First-principles data

r2SCAN+rVV10 predicts that NaCu2VSe4 (P1, No. 1) has a density of 4.57 g/cm³, an energy above competing phases of 21 meV/atom and a cohesive energy of 3.84 eV/atom.